Calculations on monoclinic YAl3O6 (Pm, monoclinic) with PBE yield a mean distance from the Y site to its 5 nearest neighbours of 2.244 Å.